DFT results

gaseous W(OH)Cl4 was studied in ωB97X-D3(BJ), where its dipole moment μ equals 1.82 D.

Within scalar-relativistic r2SCAN, a pair of neutral Hf and Ta atoms in vacuum (lowest electronic state found, positive when Ta carries the partial positive charge) is found to have an electric dipole moment μ(r = 0.4 Å) of -0.29 D, an electric dipole moment μ(r = 0.45 Å) of 0.30 D, an electric dipole moment μ(r = 0.5 Å) of -0.40 D, an electric dipole moment μ(r = 0.6 Å) of 0.04 D, an electric dipole moment μ(r = 0.7 Å) of 0.08 D and an electric dipole moment μ(r = 0.8 Å) of 0.10 D.

Within PBE0-D3(BJ), gaseous Ru(hfac)3 (hfac: hexafluoroacetylacetonato) is found to have an electric dipole moment of 0.22 D, an E(HOMO) of -7.50 eV, a calculated E_LUMO − E_HOMO of 3.08 eV, a zero-point vibrational energy (ZPVE) of 537.7 kJ/mol, a standard molar entropy S°_m(298 K) of 934 J/(mol K) and a harmonic wavenumber of the strongest infrared band of 1245 1/cm.

Within scalar-relativistic r2SCAN, a pair of neutral Br and Sn atoms in vacuum (lowest electronic state found, positive when Sn carries the partial positive charge) is found to have an electric dipole moment μ(r = 2.2 Å) of 0.38 D.

Within scalar-relativistic r2SCAN, a pair of neutral Sc and Lu atoms in vacuum (lowest electronic state found, positive when Lu carries the partial positive charge) is found to have an electric dipole moment μ(r = 2.2 Å) of 0.14 D and an electric dipole moment μ(r = 2.4 Å) of -0.22 D.

Within ωB97M-V without VV10//ωB97X-D3(BJ), gaseous ZrCl2(OtBu) (name: (tert-butoxo)dichlorozirconium) is found to have a μ of 3.84 D.

gaseous ReO(NMe2) (name: (dimethylamido)oxorhenium) was studied in ωB97M-V without VV10//ωB97X-D3(BJ), where its μ equals 5.11 D.

Within PBE0-D3(BJ), gaseous CdEt is found to have an electric dipole moment of 0.56 D, an E(HOMO) of -4.88 eV, a calculated E_LUMO − E_HOMO of 2.74 eV, a zero-point vibrational energy (ZPVE) of 165.1 kJ/mol, a standard molar entropy S°_m(298 K) of 310 J/(mol K) and a harmonic wavenumber of the strongest infrared band of 1089 1/cm.

a pair of neutral Ti and W atoms in vacuum (lowest electronic state found, positive when W carries the partial positive charge) was studied in scalar-relativistic r2SCAN, where its electric dipole moment μ(r = 1.3 Å) equals -0.44 D, its electric dipole moment μ(r = 1.4 Å) equals -0.76 D, its electric dipole moment μ(r = 1.5 Å) equals -3.51 D, its electric dipole moment μ(r = 1.6 Å) equals -3.38 D, its electric dipole moment μ(r = 1.8 Å) equals -2.51 D and its electric dipole moment μ(r = 2 Å) equals -2.61 D.

gaseous Re(OH)3 (name: trihydroxorhenium) was studied in ωB97M-V without VV10//ωB97X-D3(BJ), where its μ equals 1.14 D.

gaseous MoH(C2H5)Cp2 was studied in ωB97X-D3(BJ), where its dipole moment μ equals 1.76 D.

Within PBE0-D3(BJ), gaseous SbH2Ph is found to have an electric dipole moment of 0.83 D, an E(HOMO) of -7.16 eV, a calculated E_LUMO − E_HOMO of 6.31 eV, a zero-point vibrational energy (ZPVE) of 273.0 kJ/mol, a standard molar entropy S°_m(298 K) of 372 J/(mol K) and a harmonic wavenumber of the strongest infrared band of 1951 1/cm.

gaseous Ge(NMe2) was studied in PBE0-D3(BJ), where its electric dipole moment equals 1.69 D, its E(HOMO) equals -4.50 eV, its calculated E_LUMO − E_HOMO equals 2.76 eV, its zero-point vibrational energy (ZPVE) equals 214.7 kJ/mol, its standard molar entropy S°_m(298 K) equals 316 J/(mol K) and its harmonic wavenumber of the strongest infrared band equals 2997 1/cm.

Within PBE0-D3(BJ), gaseous SiCl3F is found to have a dipole moment μ of 0.56 D, a HOMO energy (E_HOMO) of -9.64 eV, a calculated frontier orbital energy gap of 8.96 eV, a zero-point vibrational energy (ZPVE) of 22.6 kJ/mol and a S° at 298 K of 332 J/(mol K).

Within scalar-relativistic r2SCAN, a pair of neutral H and Si atoms in vacuum (lowest electronic state found, positive when Si carries the partial positive charge) is found to have an electric dipole moment μ(r = 0.6 Å) of -1.31 D, an electric dipole moment μ(r = 0.7 Å) of -1.38 D, an electric dipole moment μ(r = 0.8 Å) of -1.37 D, an electric dipole moment μ(r = 0.9 Å) of -1.30 D, an electric dipole moment μ(r = 1 Å) of -1.18 D and an electric dipole moment μ(r = 1.1 Å) of -1.04 D.

a pair of neutral He and Sn atoms in vacuum (lowest electronic state found, positive when Sn carries the partial positive charge) was studied in scalar-relativistic r2SCAN, where its electric dipole moment μ(r = 2.4 Å) equals -0.37 D and its electric dipole moment μ(r = 2.6 Å) equals -0.25 D.

gaseous [InMe2(OAc)]2 was studied in PBE0-D3(BJ), where its electric dipole moment equals 1.75 D, its E(HOMO) equals -7.32 eV, its calculated E_LUMO − E_HOMO equals 6.78 eV, its zero-point vibrational energy (ZPVE) equals 645.9 kJ/mol, its standard molar entropy S°_m(298 K) equals 698 J/(mol K) and its harmonic wavenumber of the strongest infrared band equals 1633 1/cm.

gaseous WCl5(NMe3) was studied in PBE0-D3(BJ), where its electric dipole moment equals 5.76 D, its E(HOMO) equals -6.51 eV, its calculated E_LUMO − E_HOMO equals 2.36 eV, its zero-point vibrational energy (ZPVE) equals 345.1 kJ/mol, its standard molar entropy S°_m(298 K) equals 523 J/(mol K) and its harmonic wavenumber of the strongest infrared band equals 370 1/cm.

Within PBE0-D3(BJ), gaseous Ni(CO)3(py) (py: pyridine) is found to have an electric dipole moment of 6.11 D, an E(HOMO) of -6.46 eV, a calculated E_LUMO − E_HOMO of 4.73 eV, a zero-point vibrational energy (ZPVE) of 302.1 kJ/mol, a standard molar entropy S°_m(298 K) of 494 J/(mol K) and a harmonic wavenumber of the strongest infrared band of 2094 1/cm.

gaseous FeF (name: iron monofluoride) was studied in ωB97M-V without VV10//ωB97X-D3(BJ) (remark: a ground state's spin is unsure), where its μ equals 2.18 D.

Within scalar-relativistic r2SCAN, an isolated pair of neutral Na and P atoms (lowest electronic state found, positive if the P end is positive) is found to have an electric dipole moment μ(r = 0.35 Å) of 1.71 D, an electric dipole moment μ(r = 0.4 Å) of 0.30 D, an electric dipole moment μ(r = 0.45 Å) of -0.19 D, an electric dipole moment μ(r = 0.5 Å) of -1.27 D, an electric dipole moment μ(r = 0.6 Å) of -3.42 D and an electric dipole moment μ(r = 0.7 Å) of -4.10 D.

Within PBE0-D3(BJ), gaseous PH3 is found to have an electric dipole moment of 0.63 D, an E(HOMO) of -7.89 eV, a calculated E_LUMO − E_HOMO of 7.65 eV, a zero-point vibrational energy (ZPVE) of 62.8 kJ/mol, a standard molar entropy S°_m(298 K) of 210 J/(mol K) and a harmonic wavenumber of the strongest infrared band of 2418 1/cm.

gaseous CH3 (name: methyl radical) was studied in ωB97M-V without VV10//ωB97X-D3(BJ), where its μ equals 0.00 D.

gaseous GaMe2(dmae) (name: (2-dimethylaminoethoxo)dimethylgallium) was studied in ωB97M-V without VV10//ωB97X-D3(BJ), where its μ equals 4.80 D.

Within PBE0-D3(BJ), gaseous BHI2 is found to have an electric dipole moment of 0.14 D, an E(HOMO) of -7.65 eV, a calculated E_LUMO − E_HOMO of 5.27 eV, a zero-point vibrational energy (ZPVE) of 34.0 kJ/mol, a standard molar entropy S°_m(298 K) of 307 J/(mol K) and a harmonic wavenumber of the strongest infrared band of 979 1/cm.

Within ωB97M-V without VV10//ωB97X-D3(BJ), gaseous AlBr2 (name: aluminium dibromide) is found to have a μ of 1.57 D.

gaseous VCl2 was studied in PBE0-D3(BJ), where its electric dipole moment equals 0.01 D, its E(HOMO) equals -7.38 eV, its calculated E_LUMO − E_HOMO equals 4.25 eV, its zero-point vibrational energy (ZPVE) equals 5.4 kJ/mol, its standard molar entropy S°_m(298 K) equals 293 J/(mol K) and its harmonic wavenumber of the strongest infrared band equals 494 1/cm.

Within scalar-relativistic r2SCAN, a pair of neutral Ga and Te atoms in vacuum (lowest electronic state found, positive when Te carries the partial positive charge) is found to have an electric dipole moment μ(r = 0.3 Å) of -1.46 D, an electric dipole moment μ(r = 0.35 Å) of -0.50 D, an electric dipole moment μ(r = 0.45 Å) of -1.04 D, an electric dipole moment μ(r = 0.5 Å) of -0.82 D, an electric dipole moment μ(r = 0.6 Å) of -3.52 D and an electric dipole moment μ(r = 0.7 Å) of -0.20 D.

gaseous Ta((CH3)3CNH)Cl4 was studied in ωB97X-D3(BJ), where its dipole moment μ equals 4.37 D.

Within ωB97X-D3(BJ), gaseous SiH3NHSiH3 is found to have a dipole moment μ of 0.92 D.

Within ωB97M-V without VV10//ωB97X-D3(BJ), gaseous Al(CF3)Cl (name: chloro(trifluoromethyl)aluminium) is found to have a μ of 2.49 D.

gaseous GaH3(AsH3) was studied in PBE0-D3(BJ), where its electric dipole moment equals 3.24 D, its E(HOMO) equals -7.99 eV, its calculated E_LUMO − E_HOMO equals 7.12 eV, its zero-point vibrational energy (ZPVE) equals 115.8 kJ/mol, its standard molar entropy S°_m(298 K) equals 322 J/(mol K) and its harmonic wavenumber of the strongest infrared band equals 1949 1/cm.